First-principles data

sodium bismuth hafnium oxide NaBiHf2O6 [C2/m]; MACE-MPA-0 (machine-learned potential); bulk modulus K 65 GPa
NiCo3 intermetallic [P4/nmm]; PET-OMat-S (machine-learned potential); bulk modulus K 172 GPa
V2CrIr9 intermetallic [P4/mmm]; DFT (PBEsol); bulk modulus K 351 GPa
Cu3Mg2SbO6 [R-3c]; MACE-MPA-0+D3(BJ) (machine-learned potential); bulk modulus K 106 GPa
AuCa2O2Cl [R-3m]; DFT-LDA; bulk modulus K 75 GPa
HfWN [P4/nmm]; r2SCAN meta-GGA; bulk modulus K 284 GPa
molybdenum manganese sulfide MoMn3S4 [P-43m]; MACE-MPA-0 (machine-learned potential); bulk modulus K 23 GPa
ScInGe2O7 [C2], with the lattice vectors of YScGe2O7; DFT (PBEsol); bulk modulus K 127 GPa
hafnium vanadium nitride Hf3VN [Pm-3m]; PET-OMat-S (machine-learned potential); bulk modulus K 156 GPa
Co6NiTa2Sn2 intermetallic [P3m1]; MACE-MPA-0 (machine-learned potential); bulk modulus K 183 GPa
lutetium nickel carbide LuNiC2 [P4/nmm], with the lattice vectors of ScNiC2; r2SCAN meta-GGA; bulk modulus K 252 GPa
FrTlMnF5 [Pmmm]; DFT (PBEsol); bulk modulus K 25 GPa